Simulation summary

At the r²SCAN+rVV10 level, Sr2MnReSi2 in P-4m2 (remark: doubtful: the cell and its end members may not have kept one structure) shows an enthalpy of mixing ΔH_mix from the P4/nmm end members SrMnSi and SrReSi of -57.09 meV atom⁻¹.
According to N12, Sr4Mn3ReSi4 in I-42m (remark: doubtful: the cell and its end members may not have kept one structure) has an enthalpy of mixing ΔH_mix from the P4/nmm end members SrMnSi and SrReSi of -7.333 meV atom⁻¹.